Computed values

Crystal & Symmetry & Theory & Remark & Relative energy E$_{rel}$ (reference: P3121 structure) [meV per atom] \\
\hline
alpha-quartz germanium dioxide & #154 & HSEsol & doubtful: it includes the strain energy of another functional's geometry & 0.01 \\
Se (selenium) & #55 & MACE-MPA-0 (machine-learned potential) & doubtful: it includes the strain energy of another functional's geometry & 84.96 \\
anatase TiO2 & I41/amd & r2SCAN & doubtful: it includes the strain energy of another functional's geometry & -152.7 \\
fluorite-type silica & - & PBE+D3 & - & 1083 \\